DFT results

HSE06 ΔSCF on r²SCAN+rVV10 geometries run on α-cristobalite SiO2(101) with 4.9 single silanols per nm², Si atom (in a molecule with no bond to the surface; bonded to 2 H and 2 N) of intact adsorbed SiH2(NEt2)2, coverage 0.61 per nm² (remark: its lab check passed, but had no case like this) finished: Si 2p3/2 core-electron binding energy (CEBE) from the adsorbate-free substrate's vacuum level on a scale anchored to one measured line = 106.64 eV, Si 2p3/2 relative binding energy (substrate line set to zero) = -2.05 eV
r²SCAN ΔSCF on r²SCAN+rVV10 geometries run on β-Si3N4(0001) with 6.0 Si-H and 6.0 NH per nm², surface Si atom (bonded to 4 N; 1.6 Å below the surface's top heavy atom; one of 9 alike) (remark: its lab check passed, but had no case like this) finished: vacuum-referenced Si 2p3/2 core-level binding energy calibrated against one experimental peak = 105.75 eV
r²SCAN ΔSCF on r²SCAN+rVV10 geometries run on Si(100)-(2×1) with two F atoms per dimer, one at each end, surface Si atom (bonded to F and 2 Si, and to O of the adsorbate; 1.4 Å below the adsorbate-free surface's top heavy atom) beside reacted CoCp(CO)2 (inserted into a surface Si-Si bond), coverage 0.85 per nm² (remark: its lab check passed, but had no case like this; other products may be lower) finished: Si 2p3/2 core-electron binding energy (CEBE) from the adsorbate-free substrate's vacuum level on a scale anchored to one measured line = 107.47 eV, Si 2p3/2 relative binding energy (substrate line set to zero) = 1.93 eV, ΔBE_initial(Si 2p3/2) vs. substrate peak = 1.18 eV, Si 2p3/2 XPS shift due to final-state effects, measured from the substrate's own peak = 0.75 eV
r²SCAN ΔSCF on r²SCAN+rVV10 geometries run on Rh(111) (clean surface), Si atom (bonded to O and 3 C) of intact adsorbed SiMe3(OMe), coverage 1.01 per nm² (remark: its lab check passed, but had no case like this; the hole is probably overscreened in this small cell) finished: BE(Si 2p3/2) relative to the Fermi edge with single-line experimental calibration = 101.11 eV
PBEsol ΔSCF on r²SCAN+rVV10 geometries run on NiSi(010) (clean surface, Pnma indexing, b = shortest axis), surface Si atom (bonded to 4 Ni and Si, and to Al of the adsorbate; 0.2 Å above the adsorbate-free surface's top heavy atom) beside intact adsorbed AlCl3, coverage 0.89 per nm² (remark: its lab check passed, but had no case like this; the thin slab distorts; the surface is metastable, as it has a lower form) finished: BE(Si 2p3/2) relative to the Fermi edge with single-line experimental calibration = 99.15 eV, Si 2p3/2 relative binding energy (substrate line set to zero) = -0.61 eV
PBEsol ΔSCF on r²SCAN+rVV10 geometries run on clean (110) surface of NiAl, Si atom (in Cl5Si2; bonded to 3 Cl and Si) of reacted Si2Cl6 (split into Cl5Si2 (on Ni) and Cl (on Al and Ni)), coverage 1.08 per nm² (remark: its lab check passed, but had no case like this; other products may be lower) finished: BE(Si 2p3/2) relative to the Fermi edge with single-line experimental calibration = 102.10 eV
r²SCAN ΔSCF on r²SCAN+rVV10 geometries run on adsorbate-free CoSi2(111) cut to expose an intact Si-Co-Si sandwich layer, surface Si atom (bonded to 3 Co and Si, and to O of the adsorbate; level with the adsorbate-free surface's top heavy atom) beside intact adsorbed CO2, coverage 0.91 per nm² (remark: its lab check passed, but had no case like this) finished: BE(Si 2p3/2) relative to the Fermi edge with single-line experimental calibration = 99.75 eV, Si 2p3/2 relative binding energy (substrate line set to zero) = 0.36 eV, ΔBE_initial(Si 2p3/2) vs. substrate peak = 0.38 eV, Si 2p3/2 XPS shift due to final-state effects, measured from the substrate's own peak = -0.02 eV
PBEsol ΔSCF on r²SCAN+rVV10 geometries run on (2×2)-O/Ru(0001) (0.25 ML, hcp hollow), Si atom (in ISi; bonded to I, and to O and Ru of the surface) of reacted SiI4 (split into ISi (on O and Ru) and 3 × I (on Ru)), coverage 0.99 per nm² (remark: its lab check passed, but had no case like this; other products may be lower) finished: BE(Si 2p3/2) relative to the Fermi edge with single-line experimental calibration = 100.31 eV
r²SCAN ΔSCF on r²SCAN+rVV10 geometries run on clean (110) surface of RuAl, Si atom (bonded to H and 3 Cl) of intact adsorbed SiHCl3, coverage 1.00 per nm² (remark: its lab check passed, but had no case like this; at best metastable, as a reacted form is lower) finished: BE(Si 2p3/2) relative to the Fermi edge with single-line experimental calibration = 103.02 eV
r²SCAN ΔSCF on r²SCAN+rVV10 geometries run on bare, unpassivated (001) surface of the C54 polymorph of TiSi2, surface Si atom (bonded to 2 Si and 2 Ti, and to O of the adsorbate; 0.1 Å below the adsorbate-free surface's top heavy atom) beside reacted O2 (split into 2 × O (on Si and Ti)), coverage 0.64 per nm² (remark: its lab check passed, but had no case like this; the thin slab distorts; the surface is metastable, as it has a lower form; other products may be lower) finished: BE(Si 2p3/2) relative to the Fermi edge with single-line experimental calibration = 99.80 eV, Si 2p3/2 relative binding energy (substrate line set to zero) = 0.83 eV, ΔBE_initial(Si 2p3/2) vs. substrate peak = 0.80 eV, Si 2p3/2 XPS shift due to final-state effects, measured from the substrate's own peak = 0.03 eV
r²SCAN ΔSCF on r²SCAN+rVV10 geometries run on amorphous Al2O3 bearing 7.2 OH groups per square nanometer, Si atom (bonded to F and 3 C) of intact adsorbed SiMe3F, coverage 0.90 per nm² (remark: its lab check passed, but had no case like this; one small patch, and a learned potential made the glass; the surface is metastable, as it has a lower form) finished: Si 2p3/2 core-electron binding energy (CEBE) from the adsorbate-free substrate's vacuum level on a scale anchored to one measured line = 107.32 eV
r²SCAN ΔSCF on r²SCAN+rVV10 geometries run on bare monoclinic-phase HfO2 (-111) substrate, Si atom (bonded to 4 Cl, and to O of the surface) of intact adsorbed SiCl4, coverage 0.76 per nm² (remark: its lab check passed, but had no case like this; at best metastable, as a reacted form is lower) finished: Si 2p3/2 core-electron binding energy (CEBE) from the adsorbate-free substrate's vacuum level on a scale anchored to one measured line = 108.35 eV
HSE06 ΔSCF on r²SCAN+rVV10 geometries run on InGaZnO4 (amorphous, bare surface), Si atom (in C6H18N3Si; bonded to 3 N, and to O of the surface) of reacted SiH(NMe2)3 (split into C6H18N3Si (on O and Zn) and H (on Ga)), coverage 0.86 per nm² (remark: its lab check passed, but had no case like this; one small patch, and a learned potential made the glass; other products may be lower) finished: Si 2p3/2 core-electron binding energy (CEBE) from the adsorbate-free substrate's vacuum level on a scale anchored to one measured line = 107.57 eV
r²SCAN ΔSCF on r²SCAN+rVV10 geometries run on gaseous trichloro(methyl)silane (SiMeCl3), Si atom (bonded to C and 3 Cl), isolated molecule finished: vacuum-referenced Si 2p3/2 core-level binding energy calibrated against one experimental peak = 109.15 eV, Si 2p3/2 binding energy shift relative to Si bonded to 4 H in gas-phase SiH4 = 2.05 eV, initial-state contribution to the silicon 2p3/2 chemical shift from silicon with 4 bonded hydrogen neighbours in SiH4 vapour = 2.67 eV, final-state relaxation contribution to the Si 2p3/2 chemical shift from silicon bonded to 4 hydrogen atoms in the free SiH4 molecule = -0.62 eV
r²SCAN ΔSCF on r²SCAN+rVV10 geometries run on Co(0001) (clean surface), Si atom (in Cl2Si; bonded to 2 Cl, and to 3 Co of the surface) of reacted SiHCl3 (split into Cl2Si (on Co), H (on Co) and Cl (on Co)), coverage 1.19 per nm² (remark: its lab check passed, but had no case like this; other products may be lower) finished: BE(Si 2p3/2) relative to the Fermi edge with single-line experimental calibration = 100.36 eV
r²SCAN ΔSCF on r²SCAN+rVV10 geometries run on Ir(111) (clean surface), Si atom (in C2H6Si; bonded to 2 C, and to 2 Ir of the surface) of the adsorbed product of the step SiMe3* → SiMe2* + Me* (earlier: SiMe3(NMe2) dissociates at its bond to NMe2), coverage 0.98 per nm² (remark: its lab check passed, but had no case like this; the product may have lower forms) finished: BE(Si 2p3/2) relative to the Fermi edge with single-line experimental calibration = 99.16 eV
RPBE ΔSCF on r²SCAN+rVV10 geometries run on Mo(110) (clean surface), Si atom (bonded to 3 H and N, and to 3 Mo of the surface) of intact adsorbed SiH3(NiPr2), coverage 0.89 per nm² (remark: its lab check passed, but had no case like this; at best metastable, as a reacted form is lower) finished: BE(Si 2p3/2) relative to the Fermi edge with single-line experimental calibration = 100.39 eV